Computed values

crystal & space group & case & theory & remark & result \\
\hline
B2 PdAl & No. 221 & Au replacing Pd (Au$_{Pd}$), 1 out of 16 & r2SCAN+rVV10 & - & substitution energy 1.1 eV \\
YSi2 & P6/mmm & (10-11) surface, 10.4 Å film & r²SCAN & - & density of states within about 0.2 eV of the Fermi level 0.417 states/eV per atom \\
BaSi$_{7}$P$_{10}$ & No. 1 & - & rev-vdW-DF2 & - & theoretical widest gap near the Fermi level 0.781 eV; theoretical gap between filled and empty levels 0.781 eV \\
Ca$_{2}$LaZn$_{2}$Ga$_{2}$ (11-20) & No. 166 & 11.1 Å thick & GGA-PBEsol & doubtful: the cells may differ in a second way, such as a distortion that only some of them made, so their differences needn't come from the stated change & surface energy 1.1 J/m2 \\